Computed values

* low-cristobalite SiO₂(101) with 4.9 single silanol groups per square nanometre, reaction O-H* + ReF6 → O-ReF5* + HF (first ligand exchange), lateral cell area of 1.63 nm²: RPBE//r2SCAN+rVV10 (remark: r2SCAN+rVV10 missed its lab check on barriers) activation barrier (from the adsorbed state) 1.17 eV, transition-state energy (relative to the separated reactants) 1.40 eV, reverse barrier (from the adsorbed products) 0.71 eV, overall barrier (largest rise from any state to a later one, desorption included) 1.40 eV
* Si(100)-(2×1) with one Si–OH and one Si–H on every dimer (same-side OH ordering along the row), reaction O-H* + O-SiH3* → (O)2SiH2* + H2 (later ligand exchange; following O-H* + SiH3(NiPr2) → O-SiH3* + HNiPr2; the grafted Si is bonded to one O of the surface), lateral cell size 1.18 nm²: HSE06-D3(BJ)//r2SCAN+rVV10 with a ωB97M-V cluster correction (remark: r2SCAN+rVV10 missed its lab check on barriers; may be largely strain) activation barrier 1.76 eV, reverse barrier (from the adsorbed products) 2.39 eV